- monoclinic HfO2(001) between TaN(001) electrodes, added Al atom (bonded to 1 O at 1.81 Å and 3 N at 1.84 to 1.93 Å; 0.3 Å outside the electrode's outer plane) at Al on Ta's site (0.3 Å outside the electrode's outer plane) in a stack: LAK ΔSCF on r2SCAN geometries (remark: atoms' shifts narrowly missed their lab check; one small model of the interface; the stack has a lower, rebuilt form; includes a wider rearrangement of the stack; the oxide's binding energies are probably too high) Al 2p BE (vs. E_F, calibrated to one measured line) 74.23 eV
- non-crystalline Ga-Zn oxide of metal composition Ga:Zn = 2:1, Zn atom (bonded to 5 O; 3.91 Å from the defect) at interstitial H (charge -1; as H on metal; nearest metals Ga at 1.6 Å, Ga at 2.5 Å, Ga at 2.9 Å, Ga at 3.0 Å and Ga at 3.2 Å): r2SCAN (remark: such values missed their lab check; a learned potential made the glass; usually not the lowest form at this charge) ⁶⁷Zn C_Q 16.6 MHz, quadrupolar asymmetry 0.52
- Sn atom dissolved interstitially in amorphous Ta4N, initial guess: largest voids, structure relaxed, mean across sites: r2SCAN (remark: a learned potential made the glass) Bader partial charge of tin at the transition state of the lowest-activation-energy hop -0.78 e, atomic volume of Sn from Bader analysis, saddle point of the easiest hop 22.7 Å³, magnetic moment on Sn at the transition state for the lowest-energy-barrier hop 0 Bohr magnetons, distance between Sn and the closest neighboring atom at the saddle point of the lowest-barrier jump 2.67 Å
- extra O atom at an interstitial site near the amorphous HfO2/amorphous InGa3Zn2O8 interface, 0.0 Å from interface 2 on the amorphous HfO2 side, 2 O neighbours at q = +2, 2 Hf, 1 In and 1 Zn neighbours at q = -2: TASK (remark: one site in one model; one charge is only metastable; the glass itself may hold the carrier; its depth differs with its charge; the same calculation in HSE06 missed its lab check) thermodynamic transition level ε(+2/+1) relative to the valence band maximum of amorphous InGa3Zn2O8 -0.73 eV
- niobium(IV) carbide (space group Fm-3m, no. 225), Rh on the C site: RPBE on r2SCAN geometries (remark: not checked against measurements; the ideal crystal is unstable in this method) solution energy of Rh relative to bulk Rh and diamond 3.30 eV
- overall reaction Mo(C6H6)2(g) + 12 O2(g) → Mo(s) + 12 CO2(g) + 6 H2(g): rev-vdW-DF2 (remark: this method missed its lab check, putting depositions too far uphill) reaction energy from total electronic energies -48.60 eV, Δ_rG at 200 °C, p_i = 1 bar for every gas -51.97 eV, Δ_rG at 300 °C, p_i = 1 bar for every gas -52.54 eV, Δ_rG at 400 °C, p_i = 1 bar for every gas -53.12 eV
- intermediate of the gas-phase ligand exchange Sc(N(CH3)2)3 + BH3 → ScH(N(CH3)2)2 + BH2N(CH3)2, on the singlet surface, new bonds made with the old ones still present: ωB97X-D3(BJ) B–N distance (bond formed in the reaction) 1.58 Å, MBO of the B–N bond that forms in the reaction 0.78
- B-tantalum(V) oxide, Ti on the Ta site: r2SCAN with HSE06 band edges (remark: such peaks were too low in GaN; this method missed its lab check on levels) luminescence band maximum for radiative capture of an electron by the defect with charge 0 2.76 eV
- rhenium (space group P6_3/mmc, no. 194), freestanding [2-1-10]-oriented nanowire, 1.25 nm in diameter,, 23 atoms per unit cell: r2SCAN average bond length change upon relaxation from the ideal cut -1.7 %, maximum wire width measured from nucleus to nucleus 11.1 Å
- rock salt-type GaN:Mg,Sn (8.33% Mg, 8.33% Sn, relative to all cations), fully relaxed Ga40Mg4Sn4N48 supercell, one special quasi-random structure: r2SCAN+rVV10 (remark: this method missed its lab check) ΔE relative to wurtzite 709.3 meV per formula unit
- Si4O5N2 on Si(001), Si atom (bonded to 2 O at 1.64 to 1.69 Å and 2 N at 1.69 to 1.77 Å; bonded to the added N; 1.7 Å into the amorphous Si4O5N2 from the interface) at an O vacancy with added NH (charge 0; 0.2 Å into the amorphous Si4O5N2 from the interface) in a stack: r2SCAN ΔSCF on HSE06 geometries (remark: atoms' shifts narrowly missed their lab check; one small model of the interface; the frozen core made Si's shifts 12% too large in test molecules) E_B(Si 2p, with defect) − E_B(Si 2p, same atom without defect) -0.44 eV
- gaseous SnH2Me2, name: dihydridodimethyltin: binary-encounter-Bethe (BEB) theory on G0W0 levels//ωB97X-D3(BJ) (remark: not checked against measurements) electron energy E_max at peak ionization cross section 64 eV
- dissociation of adsorbed Mo(CH3NCH2) into adsorbed Mo and adsorbed CH3NCH2 on Si-terminated Mo3Si(110) precovered with 17.7 Si atoms/nm², in-plane cell area 1.35 nm²: rev-vdW-DF2 (remark: this method missed its lab check on clean surfaces' barriers; the surface itself rearranges; an adsorbed state may be short-lived; the barrier may be too high, as the path starts above the reactants' lowest state; the search may have missed a lower arrangement of the layer; only an estimate, as no saddle converged) reverse reaction barrier with respect to separately adsorbed products 1.53 eV
- atomic N adsorbed on Ir(111) precovered with 2.5 Me-amd per nm², 1.61 nm² cell, Me-amd: N,N'-dimethylacetamidinate: optB88-vdW//rev-vdW-DF2 (remark: the same calculation in rev-vdW-DF2 missed its lab check on clean surfaces; the clean surface's cell may differ in width) adsorption energy penalty vs. the clean surface (positive = weaker binding) -0.02 eV
- fluorinated monoclinic ZrO2(-111), with 18.0 F per nm², etch step *ZrF4 + HCl(g) → *ZrF4-Cl + H (on 1 O), where Cl is shared with Zr (HCl splitting its H-Cl bond), one Zr whose initial neighbour distances are O 1.97, O 1.99, O 2.24, F 2.02, F 2.07, F 2.16, F 2.36 Å, in a 1.33 nm² cell: r2SCAN+rVV10 (remark: the product is barely a minimum; the surface is metastable, as it has a lower form; charges from the smooth valence density) Bader charge summed over all atoms from the incoming gas in the adsorbed-product configuration 0.13 e
- gallium(III) phosphide (space group F-43m, no. 216), under (111)[1-10] shear, all other stress components relaxed: r2SCAN interatomic distance of the most elongated Ga-P neighbor pair at 0% applied shear strain 2.361 Å, interatomic distance of the most elongated Ga-P neighbor pair at 1.4% applied shear strain 2.361 Å, interatomic distance of the most elongated Ga-P neighbor pair at 3.5% applied shear strain 2.362 Å, interatomic distance of the most elongated Ga-P neighbor pair at 7% applied shear strain 2.366 Å, interatomic distance of the most elongated Ga-P neighbor pair at 10.5% applied shear strain 2.372 Å, interatomic distance of the most elongated Ga-P neighbor pair at 14% applied shear strain 2.381 Å